Calculated properties

r²SCAN gives FeMnVTi [F4̄3m] a V/N of 13.3 Å3/atom.

r2SCAN+rVV10 gives Sr2CaPt [Cmcm] a V/N of 35.1 Å3/atom.